According to HSE06 ΔSCF on r²SCAN geometries, S on O's site next to Sr on Hf's site in monoclinic HfO2 [P21/c] (charge 0, on the O site with 3 Hf at 2.04 to 2.14 Å, atom: Sr with 6 O at 2.26 to 2.48 Å and 1 S at 2.72 Å, part of the defect) (remark: such values missed their lab check, which had only other elements) has a Sr 3d core-level binding energy shift relative to substitutional Sr on the Hf site in charge state -2 of 1.11 eV.
According to transition-state theory on PBEsol, isolated Au(ads) at step B (triangular microfacet) of Pd(111) (remark: the same calculation in r2SCAN+rVV10 missed its lab check on barriers; the program warned about an electronic state) has a rate constant k(25 °C) per path for hops along the step's lower edge of 2900 s⁻¹, a rate constant k(100 °C) per path for hops along the step's lower edge of 170000 s⁻¹, a rate constant k(250 °C) per path for hops along the step's lower edge of 1.7e+07 s⁻¹ and a rate constant k(400 °C) per path for hops along the step's lower edge of 2.1e+08 s⁻¹.
At the HSE06 on r²SCAN geometries level, interstitial Pd at the perfect screw dislocation in elemental silicon [Fd-3m, no. 227] (Burgers vector 1/2⟨110⟩, line along ⟨110⟩, core structure: glide set, reconstructed with a double period, one defect per 15.4 Å of line) (remark: the same calculation in r2SCAN missed its lab check) shows a dislocation binding energy of the defect with charge 0, positive if attractive of 1.14 eV.
According to r²SCAN+rVV10//rev-vdW-DF2, the sublimation 1/2 Ga2(C9H14N2)2(Me)2(s) → GaC10H17N2(g) (C9H14N2 has SMILES CC(C)(C)[N-]Cc1ccc[n-]1) (molecular crystal, space group C2/c, 4 formula units per primitive cell, hypothetical packing copied from the Al analogue) (remark: the same calculation in rev-vdW-DF2 missed its lab check on differences between like compounds) has a sublimation energy at 0 K without ZPE of 179.6 kJ/mol and a Δ_subH at 298 K (approximated by static Δ_subE − 2RT) of 174.6 kJ/mol.
At the PBEsol on r²SCAN+rVV10 geometries level, a w-Al0.67Sc0.33N(0001) capacitor (Pt(111) electrodes, shorted, V = 0) (8 cation planes thick, ordered alloy with zigzag chains of the rarer cation, fcc Pt strained to fit the film, abrupt single-domain model, with Hf in place of all the outermost cations at its top interface, at the top electrode) (remark: the same calculation in r2SCAN+rVV10 missed its lab check; includes any change in the interface's bonding) shows a ΔΦ_B for electrons (P away from electrode − P toward electrode) of 1.38 eV.
At the dielectric-dependent r²SCAN hybrid on r²SCAN geometries level, V_Ga at the As core of the vacancy-type Frank partial in gallium monoarsenide [F-43m, no. 216] (1/3⟨111⟩ partial dislocation, line along ⟨110⟩, fault in the (111) plane, core configuration of lowest energy found, periodic images of the defect 16.0 Å apart along the line) (remark: the same calculation in r2SCAN missed its lab check in Si; includes the potential of a charged line, which depends on the cell; may include the metastable core's own relaxation) shows a defect–dislocation binding energy at midgap E_F, q = -1 at the core and q = -2 in the bulk, positive for attraction of 2.69 eV.
According to r²SCAN+rVV10, the reaction Hf-N + H2 → Hf-H + H-N of one molecule with one Hf-N bond in a-Hf2Si2O5N2 (at one 2.01 Å bond picked for a low transition state, with the attacked Hf bonded to 3 O and 2 N, and the leaving N to 4 Hf at angles of 96°, 103° and 151° to the bond, at the transition state) (remark: a learned potential made the glass; the attacked bond doesn't fully break) has an imaginary vibrational frequency with the remaining glass atoms frozen of 971 cm-1, a distance between the attacked Hf and the leaving N of 2.09 Å, a Hf···H separation of the attacked centre and the guest molecule's attacking atom of 2.11 Å, a distance of the transferred hydrogen from the incoming molecule's attacking hydrogen of 0.98 Å and a N···H distance (leaving atom to transferred atom) of 1.42 Å.
At the HSE06 on r²SCAN geometries level, an O atom (neighbours In at 2.10 Å (which has 5 O), In at 2.11 Å (5 O), In at 2.14 Å (5 O); 1.68 Å from the defect) at an O vacancy (charge +2; the missing O was bonded to 3 In and 1 Zn; nearest metals In at 2.2 Å, In at 2.3 Å, Zn at 2.7 Å, In at 2.7 Å and In at 3.4 Å) in amorphous In-Zn-O with In:Zn = 5:1 (remark: such values missed their lab check; a learned potential made the glass) shows an electric quadrupole coupling constant C_Q of the O-17 nucleus of 5.53 MHz and a quadrupole asymmetry parameter η of 0.17.